crystal  functional  remark  static dielectric constant
a-(Ga₂O₃)₀.₄₈₁(GeO₂)₀.₂₃₇(WO₃)₀.₁₇₈(MgO)₀.₁₀₄  r²SCAN  a learned potential made the glass  9.87
a-Al₀.₈Si₀.₂O₀.₇₃₄N₀.₅₇₇  r²SCAN  a learned potential made the glass  9.69
a-(SnO₂)₀.₄₃₃(ZnO)₀.₃₉₈(Ga₂O₃)₀.₁₇  r²SCAN  a learned potential made the glass  15.0
a-Si₀.₆₃Mg₀.₃₇O₀.₅₇₅N₀.₇₀₃  r²SCAN  a learned potential made the glass  9.05
amorphous Si83Ba17 oxide  r²SCAN  a learned potential made the glass  5.85
a-(ZrO₂)₀.₈₄(TiO₂)₀.₁₆  r²SCAN  a learned potential made the glass  24.7
amorphous Sn13Sb6Ge5Se76  r²SCAN  a learned potential made the glass  13.4
a-(SiO₂)₀.₈(CaO)₀.₂  r²SCAN  a learned potential made the glass  5.59
a-Hf₀.₄₁Zr₀.₃Ba₀.₁₇Al₀.₁₂O₁.₁₈N₀.₃₉₃  r²SCAN  a learned potential made the glass  20.2
amorphous Ta76Al24 oxide  r²SCAN  a learned potential made the glass  15.5
amorphous Al58Si42 oxynitride with 25% N  r²SCAN  a learned potential made the glass  7.66
amorphous Si87Y13 oxynitride with 54% N  r²SCAN  a learned potential made the glass  8.09
a-(In₂O₃)₀.₂₃₅(ZnO)₀.₄₅₇(SiO₂)₀.₃₀₉  r²SCAN  a learned potential made the glass  12.1
a-Si₀.₉₂Mg₀.₀₈O₁.₃₉₆N₀.₃₄₉  r²SCAN  a learned potential made the glass  5.31
amorphous Zr40Y25Sr23Hf12 oxynitride with 48% N  r²SCAN  a learned potential made the glass  22.9
a-Al₀.₆₃Si₀.₃₇O₀.₉₈₈N₀.₄₆₅  r²SCAN  a learned potential made the glass  8.10
amorphous Sc36Ta36Hf23Zr5 oxide  r²SCAN  a learned potential made the glass  19.3
a-(B₂O₃)₀.₅₃(Al₂O₃)₀.₃₅(Y₂O₃)₀.₁₂  r²SCAN  a learned potential made the glass  7.38
a-(HfO₂)₀.₅₇(SiO₂)₀.₃₁₃(Ta₂O₅)₀.₁₁₇  r²SCAN  a learned potential made the glass  11.7
amorphous Zr31Hf28Ta23Ti18 oxide  r²SCAN  a learned potential made the glass  19.6
a-B₀.₅₃Si₀.₄₇O₁.₀₁₇N₀.₄₇₉  r²SCAN  a learned potential made the glass  4.35
a-Ge₄₀Te₈Se₅₂  r²SCAN  a learned potential made the glass  14.7
amorphous Al60Si28B12 oxide  r²SCAN  a learned potential made the glass  6.53
amorphous Hf51La29Sc20 oxynitride with 19% N  r²SCAN  a learned potential made the glass  21.5